Computed values

Crystal	Symmetry	Method	Remark	Stiffness matrix element C44 [GPa]	Poisson's ratio (Hill)	Longitudinal sound speed in the polycrystalline material [km/s]	Transverse acoustic velocity vT in polycrystalline form [km/s]	Debye temperature from elastic constants [K]
Ba2SrTi3O9	Pmm2	rigid-ion Morse (force field)	doubtful	127.5	0.270	7.043	3.956	563.6